Calculated properties

According to rev-vdW-DF2, the reaction cyclo[C(CCH)CHCHCHCH]* → cyclo[C(C)CHCHCHCH]* + CH* on Mo(110) (remark: this method missed its lab check) has a forward activation barrier from the adsorbed reactant of 1.11 eV. At the r2SCAN+rVV10 level, C2H2 adsorbed on hydroxylated α-Al2O3(0001), with 15.3 bridging OH per nm² (coverage 0.73 per nm², intact) (remark: not checked against measurements) shows an E_ad (negative values indicate attraction to the surface) of -0.35 eV. According to HSE06, an N dangling bond bonded to two Si and one Ga, close to the interface of Si3N4 on polar Al0.25Ga0.75N faces (1.1 Å into the amorphous Si3N4 from interface 1, the metal face, (0001), of Al0.25Ga0.75N against Si3N4) (remark: one site in one model; this method missed its lab check; includes rebonding) has a mass-weighted atomic displacement on charge capture or emission, ΔQ (+1/0) of 3.7 amu^½ Å. According to transition-state theory on rev-vdW-DF2//r2SCAN+rVV10, the reaction [C6H4N3]* + HfCl4 → Cl* + [C6H4N3]HfCl3 at a full inhibitor layer of benzotriazole (bound by benzotriazole + OH* → C6H4N3* + H2O; 2.1 per nm²) on a-SiO2 with a surface OH coverage of 4.1 per nm² (surface cell area 1.45 nm², p = 10 Pa) (remark: not checked against measurements; an unconfirmed saddle; one patch of a glass that a learned potential made; the slab has a lower form; with estimated vibrations) has a log10 of the surface reaction rate constant relative to the adsorbed state, k in s⁻¹, T = 250 °C of -2.1.